Calculations on BeGeSb2 [I-42d] with HSE06 (remark: doubtful: it includes the strain energy of another functional's geometry) yield a formation energy of -0.02 eV atom⁻¹.

Calculations on Ti3Cu2O [P4132] with TM (remark: doubtful: it includes the strain energy of another functional's geometry) yield a formation energy of -0.99 eV atom⁻¹.

Calculations on AlGa3Sb3As [Amm2] with LDA (remark: doubtful: it includes the strain energy of another functional's geometry) yield a formation energy of -0.13 eV atom⁻¹.

With PBEsol, we obtain for Nb3WPt2Al6 [R3m] a formation energy of -0.58 eV atom⁻¹.

Calculations on PtMg2SrGe [I4mm] with PBEsol yield a formation energy of -0.63 eV atom⁻¹.

With SevenNet-l3i5 (machine-learned potential), we obtain for VHf3Ta4C6 [P1] a formation energy of -0.71 eV atom⁻¹.

Calculations on BiSrLi [P4/nmm] with PET-OMAD-S (machine-learned potential) yield a formation energy of -0.87 eV atom⁻¹.

Calculations on AgLa2Si3 [P-6m2] with r2SCAN yield a formation energy of -0.66 eV atom⁻¹.

Calculations on Al4Zr2TiO12 [R-3] with r2SCAN yield a formation energy of -3.37 eV atom⁻¹.

With TM, we obtain for strontium carbonate [Ama2] (remark: doubtful: it includes the strain energy of another functional's geometry) a formation energy of -2.27 eV atom⁻¹. Measurements on SrCO3 (Pnma) find a formation enthalpy of -1220.1 kJ/mol (298 K).

With MACE-MPA-0 (machine-learned potential), we obtain for Ga4Cu2EuBa [Amm2] a formation energy of -0.36 eV atom⁻¹.

Calculations on Sn2MgO5 [Cmc21] with PBEsol yield a formation energy of -1.95 eV atom⁻¹.

With vdW-DF2, we obtain for CuCo2Nb [Fm-3m] (remark: doubtful: it includes the strain energy of another functional's geometry) a formation energy of 0.02 eV atom⁻¹.

With HSE06, we obtain for Cu2LiKBr4 [I222] a formation energy of -1.17 eV atom⁻¹.

With r²SCAN-L, we obtain for Mo3GeSi5 [Imm2] (remark: doubtful: it includes the strain energy of another functional's geometry) a formation energy of -0.28 eV atom⁻¹.

Calculations on PbZnCa [P63mc] with LDA (remark: doubtful: it includes the strain energy of another functional's geometry) yield a formation energy of -0.45 eV atom⁻¹.

Calculations on Ni3AuSb8 [R-3] with r²SCAN+rVV10 yield a formation energy of -0.15 eV atom⁻¹.

Calculations on Ti5Te4 [I4/m] with r²SCAN+SOC (remark: doubtful: it includes the strain energy of another functional's geometry) yield a formation energy of -0.77 eV atom⁻¹.

Calculations on Zn2RhTi3 [P4mm] with BLYP (remark: doubtful: it includes the strain energy of another functional's geometry) yield a formation energy of -0.38 eV atom⁻¹.

With HSE06, we obtain for ZrSr6O8 [Fm-3m] a formation energy of -3.01 eV atom⁻¹.

Calculations on Sn3AgNi3 [Cm] with WC (remark: doubtful: it includes the strain energy of another functional's geometry) yield a formation energy of -0.07 eV atom⁻¹.

Calculations on AgAuB2O4 [C2] with MACE-MPA-0+D3(BJ) (machine-learned potential) yield a formation energy of -1.47 eV atom⁻¹.

Calculations on Ir3Ti4 [R-3] with LDA (remark: doubtful: it includes the strain energy of another functional's geometry) yield a formation energy of -0.82 eV atom⁻¹.

With HSE06, we obtain for CoRuScP2 [I-4m2] (remark: doubtful: it includes the strain energy of another functional's geometry) a formation energy of -0.99 eV atom⁻¹.

With r²SCAN+rVV10, we obtain for Al10NiCo3Ti2 [Amm2] a formation energy of -0.50 eV atom⁻¹.

With HSE06, we obtain for Ag4CaP2 [P42/mnm] (remark: doubtful: it includes the strain energy of another functional's geometry) a formation energy of -0.32 eV atom⁻¹.

With OFR2, we obtain for K4Ta3BiO12 [Im-3m] (remark: doubtful: it includes the strain energy of another functional's geometry) a formation energy of -2.36 eV atom⁻¹.

With r²SCAN+rVV10, we obtain for Pd2Ga2Al [P-3m1] a formation energy of -0.63 eV atom⁻¹.

With PBEsol, we obtain for AuHgNi10 [C2/m] a formation energy of 0.09 eV atom⁻¹.

With LDA, we obtain for PdNiSn2 [P-3m1] (remark: doubtful: it includes the strain energy of another functional's geometry) a formation energy of -0.43 eV atom⁻¹.

Calculations on zirconium monogermanide [Pnma] with BEEF-vdW (remark: doubtful: it includes the strain energy of another functional's geometry) yield a formation energy of -0.76 eV atom⁻¹.

Calculations on Nb2SrBa3O9 [P-3m1] with SevenNet-l3i5 (machine-learned potential) yield a formation energy of -2.84 eV atom⁻¹.